First-principles data

With r²SCAN, we obtain for CaAu10Al2 (Fmmm) an Al quadrupolar coupling constant CQ (absolute value) of 2.55 MHz and a highest zero-field quadrupole resonance frequency of the Al nuclei of 0.741 MHz.
With r²SCAN, we obtain for B2GaLa2Rh5 (P4/mbm, tetragonal) a Ga quadrupolar coupling constant CQ (absolute value) of 26.1 MHz, a highest zero-field quadrupole resonance frequency of the Ga nuclei of 13.0 MHz, a main component Vzz of the EFG tensor at B of -0.38 ×10²¹ V/m², an EFG asymmetry (B) of 0.78, a B quadrupolar coupling constant CQ (absolute value) of 0.373 MHz and a highest zero-field quadrupole resonance frequency of the B nuclei of 0.205 MHz.
With r²SCAN, we obtain for BMn2Pd6 (P4/mmm, tetragonal) a B quadrupolar coupling constant CQ (absolute value) of 0.302 MHz and a highest zero-field quadrupole resonance frequency of the B nuclei of 0.151 MHz.
With r²SCAN, we obtain for CrGaTi2 (P4/mmm, tetragonal) a Cr quadrupolar coupling constant CQ (absolute value) of 17.1 MHz, a highest zero-field quadrupole resonance frequency of the Cr nuclei of 8.57 MHz, a main component Vzz of the EFG tensor at Ga of -3.56 ×10²¹ V/m², an EFG asymmetry (Ga) of 0.00, a Ga quadrupolar coupling constant CQ (absolute value) of 14.7 MHz and a highest zero-field quadrupole resonance frequency of the Ga nuclei of 7.36 MHz.
Calculations on (NH4)2Zn(H2P2O7)2·2H2O (P-1) with r2SCAN+rVV10 yield a Zn quadrupolar coupling constant CQ (absolute value) of 8.91 MHz and a highest zero-field quadrupole resonance frequency of the Zn nuclei of 2.47 MHz.
With r2SCAN+rVV10, we obtain for BaPdScTe3 (P2_1/m, monoclinic) a Pd quadrupolar coupling constant CQ (absolute value) of 122 MHz, a highest zero-field quadrupole resonance frequency of the Pd nuclei of 32.8 MHz, a main component Vzz of the EFG tensor at Sc of -0.89 ×10²¹ V/m², an EFG asymmetry (Sc) of 0.81, a Sc quadrupolar coupling constant CQ (absolute value) of 4.74 MHz and a highest zero-field quadrupole resonance frequency of the Sc nuclei of 0.944 MHz.
Calculations on AlO2Pt (R-3m, rhombohedral) with r²SCAN yield an O quadrupolar coupling constant CQ (absolute value) of 4.25 MHz and a highest zero-field quadrupole resonance frequency of the O nuclei of 1.28 MHz.
With r2SCAN+rVV10, we obtain for BiPdSr (Pnma, orthorhombic) a Pd quadrupolar coupling constant CQ (absolute value) of 54.0 MHz, a highest zero-field quadrupole resonance frequency of the Pd nuclei of 15.8 MHz, a main component Vzz of the EFG tensor at Bi of 25.3 ×10²¹ V/m², an EFG asymmetry (Bi) of 0.27, a Bi quadrupolar coupling constant CQ (absolute value) of 258 MHz and a highest zero-field quadrupole resonance frequency of the Bi nuclei of 42.8 MHz.
With r2SCAN+U, we obtain for RbMnPuBr6 (P-31c) a Mn quadrupolar coupling constant CQ (absolute value) of 2.56 MHz, a highest zero-field quadrupole resonance frequency of the Mn nuclei of 0.730 MHz, a main component Vzz of the EFG tensor at Br of -11.4 ×10²¹ V/m², an EFG asymmetry (Br) of 0.40, a Br quadrupolar coupling constant CQ (absolute value) of 84.9 MHz and a highest zero-field quadrupole resonance frequency of the Br nuclei of 43.6 MHz.
With r2SCAN+rVV10, we obtain for Br2CsHgI (P2_1/m, monoclinic) an I quadrupolar coupling constant CQ (absolute value) of 1165 MHz and a highest zero-field quadrupole resonance frequency of the I nuclei of 349 MHz.
Calculations on LaMnN3 (C2/m, monoclinic) with r²SCAN yield a Mn quadrupolar coupling constant CQ (absolute value) of 9.87 MHz and a highest zero-field quadrupole resonance frequency of the Mn nuclei of 2.94 MHz.
Calculations on BrCaCs2I3 (Immm, orthorhombic) with r2SCAN+rVV10 yield a Ca quadrupolar coupling constant CQ (absolute value) of 0.798 MHz, a highest zero-field quadrupole resonance frequency of the Ca nuclei of 0.169 MHz, a main component Vzz of the EFG tensor at Br of 7.88 ×10²¹ V/m², an EFG asymmetry (Br) of 0.36, a Br quadrupolar coupling constant CQ (absolute value) of 58.8 MHz and a highest zero-field quadrupole resonance frequency of the Br nuclei of 30.0 MHz.
With r2SCAN+U+rVV10, we obtain for Br5MnNaSr (C2/c, monoclinic) a Sr quadrupolar coupling constant CQ (absolute value) of 27.7 MHz, a highest zero-field quadrupole resonance frequency of the Sr nuclei of 4.27 MHz, a main component Vzz of the EFG tensor at Mn of 1.01 ×10²¹ V/m², an EFG asymmetry (Mn) of 0.84, a Mn quadrupolar coupling constant CQ (absolute value) of 8.09 MHz and a highest zero-field quadrupole resonance frequency of the Mn nuclei of 2.20 MHz.
Calculations on CuMnS2 (Pmma, orthorhombic) with r²SCAN yield a Mn quadrupolar coupling constant CQ (absolute value) of 20.6 MHz and a highest zero-field quadrupole resonance frequency of the Mn nuclei of 6.10 MHz.
Calculations on Ta2CoAs (P21/m) with r²SCAN yield an As quadrupolar coupling constant CQ (absolute value) of 6.03 MHz and a highest zero-field quadrupole resonance frequency of the As nuclei of 3.43 MHz.
With r2SCAN+U, we obtain for CoGeO4Zn (P4_122, tetragonal) a Co quadrupolar coupling constant CQ (absolute value) of 117 MHz, a highest zero-field quadrupole resonance frequency of the Co nuclei of 24.9 MHz, a main component Vzz of the EFG tensor at Ge of 1.70 ×10²¹ V/m², an EFG asymmetry (Ge) of 0.38, a Ge quadrupolar coupling constant CQ (absolute value) of 8.08 MHz and a highest zero-field quadrupole resonance frequency of the Ge nuclei of 1.33 MHz.
With r²SCAN, we obtain for La2MnNi3Sb4 (P-4m2, tetragonal) a Mn quadrupolar coupling constant CQ (absolute value) of 7.61 MHz and a highest zero-field quadrupole resonance frequency of the Mn nuclei of 2.28 MHz.
With r²SCAN, we obtain for MgSc2Sn3 (C2/c, monoclinic) a Mg quadrupolar coupling constant CQ (absolute value) of 0.828 MHz and a highest zero-field quadrupole resonance frequency of the Mg nuclei of 0.247 MHz.
With r²SCAN, we obtain for Ga3HfSc (Cmcm, orthorhombic) a Hf quadrupolar coupling constant CQ (absolute value) of 1104 MHz and a highest zero-field quadrupole resonance frequency of the Hf nuclei of 233 MHz.
Calculations on BBa2PPt6 (R-3m, rhombohedral) with r²SCAN yield a B quadrupolar coupling constant CQ (absolute value) of 0.700 MHz, a highest zero-field quadrupole resonance frequency of the B nuclei of 0.350 MHz, a main component Vzz of the EFG tensor at P of -1.70 ×10²¹ V/m² and an EFG asymmetry (P) of 0.00.
With r²SCAN, we obtain for ClO3SrV (Pnma, orthorhombic) a V quadrupolar coupling constant CQ (absolute value) of 2.33 MHz, a highest zero-field quadrupole resonance frequency of the V nuclei of 0.470 MHz, a main component Vzz of the EFG tensor at Cl of -1.11 ×10²¹ V/m², an EFG asymmetry (Cl) of 0.43, a Cl quadrupolar coupling constant CQ (absolute value) of 2.19 MHz and a highest zero-field quadrupole resonance frequency of the Cl nuclei of 1.13 MHz.
Calculations on CoGa2Hf3Zr3 (P-62m, hexagonal) with r²SCAN yield a Zr quadrupolar coupling constant CQ (absolute value) of 34.5 MHz, a highest zero-field quadrupole resonance frequency of the Zr nuclei of 10.1 MHz, a main component Vzz of the EFG tensor at Co of 9.48 ×10²¹ V/m², an EFG asymmetry (Co) of 0.00, a Co quadrupolar coupling constant CQ (absolute value) of 96.3 MHz and a highest zero-field quadrupole resonance frequency of the Co nuclei of 20.6 MHz.
With r2SCAN+rVV10, we obtain for C20H26MnN4O12S2 (P-1, triclinic) a S quadrupolar coupling constant CQ (absolute value) of 1.41 MHz and a highest zero-field quadrupole resonance frequency of the S nuclei of 0.715 MHz.
With r²SCAN, we obtain for LaNPRu (P4/nmm, tetragonal) a Ru quadrupolar coupling constant CQ (absolute value) of 39.3 MHz, a highest zero-field quadrupole resonance frequency of the Ru nuclei of 11.8 MHz, a main component Vzz of the EFG tensor at P of 2.24 ×10²¹ V/m², an EFG asymmetry (P) of 0.00, a main component Vzz of the EFG tensor at N of 1.05 ×10²¹ V/m² and an EFG asymmetry (N) of 0.00.